Relaxed structures from a DFT study of Si on Al's site next to Ti on Al's site in AlN (P63mc)

They can include metastable forms, forms that only their symmetry keeps from distorting, and reference structures, such as a clean host or a free molecule. Many lattices were held, and may come from another functional. Learned potentials proposed many of the starting structures, and made any amorphous part.

A supercell with the defect (34 Al, 36 N, 1 Si and 1 Ti atoms, net moment 2 μB), relaxed in r2SCAN:
72
Lattice="-7.7678 -2.6908 -4.9789 7.7678 2.6908 -4.9789 4.6607 -8.0725 4.9789" pbc="T T T"
N -1.544 -0.889 -8.071
N 1.545 -0.901 -8.051
Al -0.01 -1.797 -7.46
N -1.375 -4.572 -5.623
N 1.597 -4.485 -5.586
N 4.662 -4.485 -5.589
N 0 -1.796 -5.561
N 3.106 -1.804 -5.57
N -3.105 -1.575 -5.618
N 4.647 0.893 -5.553
Ti -3.121 -3.587 -5.204
Al 1.548 -6.28 -4.983
Al 4.66 -6.281 -4.979
Al 0.042 -3.595 -4.971
Al 3.122 -3.59 -4.983
Al -1.544 -0.863 -4.97
Al 1.552 -0.895 -4.983
Al 4.661 -0.897 -4.966
Al 6.194 1.794 -4.981
N -1.557 -6.278 -3.079
N 1.55 -6.279 -3.076
N 4.659 -6.268 -3.073
N 7.762 -6.278 -3.075
N 0.019 -3.595 -3.061
N 3.108 -3.603 -3.101
N 6.204 -3.607 -3.083
N -1.553 -0.89 -3.072
N 1.549 -0.898 -3.084
N 7.785 -0.891 -3.1
N -3.106 -3.591 -3.017
N 4.658 -0.901 -3.014
Al -3.094 -7.182 -2.501
Al -0.006 -7.175 -2.487
Al 3.108 -7.178 -2.487
Al 6.213 -7.175 -2.494
Al -4.645 -4.463 -2.509
Al -1.568 -4.471 -2.495
Al 1.567 -4.49 -2.497
Al 4.647 -4.475 -2.499
Al 7.759 -4.496 -2.482
Al -3.109 -1.813 -2.498
Al -0.007 -1.794 -2.491
Al 3.078 -1.824 -2.483
Al 6.247 -1.813 -2.494
Al 9.307 -1.806 -2.494
Al 4.652 0.94 -2.487
N -1.548 -9.888 -0.578
N 6.198 -7.162 -0.593
N -0.018 -7.137 -0.591
N 3.127 -7.143 -0.59
N -1.544 -4.481 -0.572
N 1.619 -4.493 -0.555
N 7.762 -4.51 -0.587
N 10.872 -4.482 -0.585
N 4.562 -4.423 -0.551
N 2.898 -2.026 -0.603
N -0.042 -1.796 -0.598
Al -0.006 -8.933 0.006
Al -1.563 -6.269 -0.001
Al 1.556 -6.313 0.012
Al 4.655 -6.274 0.014
Al 7.762 -6.289 0.002
Al -0.002 -3.574 -0.003
Si 3.059 -3.622 0.012
Al 6.238 -3.583 0.013
Al 1.502 -0.928 0.014
N 3.101 -3.604 1.797
N 1.548 -6.287 1.906
N 4.66 -6.28 1.906
N 7.747 -6.27 1.889
Al 3.105 -7.181 2.5
Al 6.221 -7.185 2.496

A supercell with the defect (34 Al, 36 N, 1 Si and 1 Ti atoms, net moment 2 μB), relaxed in HSE06:
72
Lattice="-7.7678 -2.6908 -4.9789 7.7678 2.6908 -4.9789 4.6607 -8.0725 4.9789" pbc="T T T"
N -1.543 -0.888 -8.071
N 1.546 -0.902 -8.052
Al -0.009 -1.796 -7.46
N -1.37 -4.575 -5.626
N 1.599 -4.486 -5.588
N 4.663 -4.485 -5.591
N -0.002 -1.796 -5.56
N 3.104 -1.805 -5.567
N -3.107 -1.573 -5.623
N 4.647 0.894 -5.548
Ti -3.116 -3.585 -5.183
Al 1.548 -6.28 -4.984
Al 4.661 -6.282 -4.981
Al 0.042 -3.598 -4.973
Al 3.122 -3.592 -4.984
Al -1.548 -0.863 -4.973
Al 1.55 -0.896 -4.983
Al 4.66 -0.897 -4.968
Al 6.194 1.795 -4.981
N -1.557 -6.277 -3.079
N 1.55 -6.279 -3.076
N 4.66 -6.268 -3.074
N 7.762 -6.278 -3.076
N 0.019 -3.595 -3.061
N 3.108 -3.606 -3.102
N 6.203 -3.608 -3.083
N -1.554 -0.89 -3.073
N 1.549 -0.897 -3.083
N 7.786 -0.89 -3.1
N -3.106 -3.591 -2.998
N 4.655 -0.902 -3.011
Al -3.094 -7.181 -2.504
Al -0.006 -7.175 -2.487
Al 3.108 -7.177 -2.488
Al 6.214 -7.176 -2.496
Al -4.645 -4.463 -2.506
Al -1.567 -4.472 -2.49
Al 1.567 -4.491 -2.497
Al 4.647 -4.476 -2.499
Al 7.759 -4.496 -2.483
Al -3.11 -1.812 -2.494
Al -0.009 -1.794 -2.493
Al 3.076 -1.827 -2.488
Al 6.248 -1.814 -2.494
Al 9.307 -1.805 -2.496
Al 4.653 0.941 -2.489
N -1.547 -9.888 -0.579
N 6.197 -7.163 -0.593
N -0.018 -7.135 -0.591
N 3.126 -7.141 -0.59
N -1.542 -4.482 -0.568
N 1.621 -4.49 -0.555
N 7.763 -4.513 -0.587
N 10.872 -4.482 -0.586
N 4.56 -4.422 -0.551
N 2.902 -2.024 -0.607
N -0.042 -1.796 -0.599
Al -0.006 -8.932 0.004
Al -1.563 -6.27 0
Al 1.556 -6.312 0.011
Al 4.654 -6.273 0.013
Al 7.761 -6.29 0.002
Al -0.001 -3.574 -0.003
Si 3.06 -3.619 0.008
Al 6.24 -3.583 0.011
Al 1.503 -0.929 0.012
N 3.1 -3.603 1.792
N 1.548 -6.286 1.905
N 4.659 -6.279 1.905
N 7.745 -6.27 1.889
Al 3.104 -7.181 2.499
Al 6.219 -7.184 2.495

A supercell with the defect (34 Al, 36 N, 1 Si and 1 Ti atoms, net moment 2 μB), relaxed in PBEsol:
72
Lattice="-7.7678 -2.6908 -4.9789 7.7678 2.6908 -4.9789 4.6607 -8.0725 4.9789" pbc="T T T"
N -1.547 -0.891 -8.07
N 1.543 -0.901 -8.044
Al -0.013 -1.799 -7.459
N -1.397 -4.558 -5.616
N 1.591 -4.482 -5.582
N 4.661 -4.486 -5.585
N 0.001 -1.796 -5.559
N 3.114 -1.8 -5.579
N -3.104 -1.602 -5.602
N 4.647 0.887 -5.564
Ti -3.121 -3.593 -5.265
Al 1.545 -6.277 -4.979
Al 4.659 -6.281 -4.975
Al 0.038 -3.59 -4.962
Al 3.121 -3.586 -4.982
Al -1.541 -0.868 -4.961
Al 1.556 -0.895 -4.988
Al 4.663 -0.897 -4.962
Al 6.192 1.792 -4.984
N -1.557 -6.279 -3.074
N 1.551 -6.278 -3.072
N 4.658 -6.266 -3.069
N 7.761 -6.278 -3.07
N -3.109 -3.591 -3.084
N 0.019 -3.596 -3.055
N 3.107 -3.597 -3.098
N 6.206 -3.607 -3.084
N -1.551 -0.891 -3.065
N 1.551 -0.899 -3.086
N 7.786 -0.893 -3.101
N 4.663 -0.899 -3.015
Al -3.094 -7.183 -2.496
Al -0.005 -7.175 -2.486
Al 3.108 -7.179 -2.487
Al 6.212 -7.175 -2.492
Al -4.64 -4.462 -2.523
Al -1.575 -4.469 -2.508
Al 1.569 -4.489 -2.494
Al 4.646 -4.471 -2.495
Al 7.76 -4.495 -2.481
Al -3.109 -1.82 -2.514
Al -0.004 -1.794 -2.49
Al 3.081 -1.816 -2.478
Al 6.247 -1.814 -2.502
Al 9.307 -1.806 -2.49
Al 4.649 0.937 -2.486
N -1.547 -9.887 -0.574
N 6.197 -7.161 -0.591
N -0.016 -7.141 -0.589
N 3.125 -7.149 -0.588
N -1.547 -4.478 -0.582
N 1.622 -4.492 -0.554
N 7.757 -4.504 -0.585
N 10.869 -4.481 -0.58
N 2.915 -2.014 -0.586
N -0.037 -1.793 -0.597
N 4.561 -4.424 -0.547
Al -0.007 -8.936 0.013
Al -1.563 -6.268 -0.004
Al 1.557 -6.315 0.014
Al 4.654 -6.275 0.017
Al 7.763 -6.289 -0.003
Al 0.001 -3.575 -0.008
Si 3.062 -3.622 0.023
Al 6.228 -3.583 0.019
Al 1.504 -0.923 0.021
N 3.101 -3.607 1.806
N 1.549 -6.286 1.909
N 4.662 -6.282 1.911
N 7.749 -6.269 1.888
Al 3.106 -7.18 2.504
Al 6.226 -7.188 2.499

A supercell with the defect (34 Al, 36 N, 1 Si and 1 Ti atoms, net moment 2 μB), relaxed in RPBE:
72
Lattice="-7.7678 -2.6908 -4.9789 7.7678 2.6908 -4.9789 4.6607 -8.0725 4.9789" pbc="T T T"
N -1.546 -0.89 -8.07
N 1.542 -0.901 -8.045
Al -0.013 -1.799 -7.459
N -1.385 -4.564 -5.617
N 1.595 -4.483 -5.582
N 4.662 -4.486 -5.586
N 0.001 -1.796 -5.559
N 3.112 -1.801 -5.578
N -3.103 -1.585 -5.607
N 4.647 0.888 -5.563
Ti -3.123 -3.59 -5.254
Al 1.546 -6.278 -4.98
Al 4.659 -6.281 -4.975
Al 0.043 -3.591 -4.964
Al 3.123 -3.586 -4.982
Al -1.539 -0.864 -4.963
Al 1.556 -0.895 -4.987
Al 4.662 -0.897 -4.965
Al 6.191 1.793 -4.983
N -1.557 -6.278 -3.076
N 1.55 -6.278 -3.073
N 4.658 -6.265 -3.069
N 7.761 -6.278 -3.072
N -3.109 -3.592 -3.068
N 0.019 -3.595 -3.056
N 3.108 -3.597 -3.098
N 6.206 -3.608 -3.083
N -1.551 -0.891 -3.067
N 1.551 -0.899 -3.086
N 7.786 -0.892 -3.101
N 4.664 -0.898 -3.019
Al -3.094 -7.183 -2.497
Al -0.005 -7.175 -2.487
Al 3.108 -7.178 -2.487
Al 6.211 -7.175 -2.493
Al -4.643 -4.464 -2.52
Al -1.573 -4.469 -2.506
Al 1.569 -4.489 -2.494
Al 4.647 -4.47 -2.495
Al 7.76 -4.495 -2.482
Al -3.109 -1.818 -2.511
Al -0.004 -1.794 -2.491
Al 3.083 -1.816 -2.476
Al 6.248 -1.814 -2.5
Al 9.306 -1.807 -2.491
Al 4.649 0.938 -2.486
N -1.548 -9.887 -0.573
N 6.197 -7.161 -0.591
N -0.019 -7.139 -0.59
N 3.127 -7.145 -0.588
N -1.546 -4.479 -0.581
N 1.618 -4.496 -0.554
N 7.76 -4.507 -0.585
N 10.87 -4.481 -0.58
N 2.901 -2.021 -0.588
N -0.041 -1.794 -0.597
N 4.563 -4.423 -0.547
Al -0.009 -8.934 0.01
Al -1.564 -6.268 -0.003
Al 1.556 -6.317 0.014
Al 4.656 -6.274 0.017
Al 7.763 -6.29 -0.002
Al 0 -3.575 -0.008
Si 3.059 -3.626 0.021
Al 6.232 -3.585 0.016
Al 1.5 -0.924 0.02
N 3.101 -3.608 1.806
N 1.549 -6.288 1.909
N 4.663 -6.282 1.911
N 7.748 -6.269 1.888
Al 3.106 -7.181 2.503
Al 6.226 -7.188 2.5
